Calculations on an isolated sheet of WReS4 with PBEsol+SOC yield a work function φ of 4.21 eV.
In the lab, unstrained ZnSe0.5Te0.5 (alloy, F-43m) shows a band gap of 2.12 eV. With DFT-PBE, we obtain for Zn2SeTe in P3m1, trigonal (-0.75% biaxial strain in the (11-20) plane) a theoretical Eg^dir of 0.440 eV.
With DFT-HSE06, we obtain for CsPbCl3 in Amm2 a theoretical Eg^dir of 3.187 eV.
Calculations on Li2Fe12P7 in P-6, hexagonal with DFT-PBE yield a magnetic moment of 0.47 μB per atom.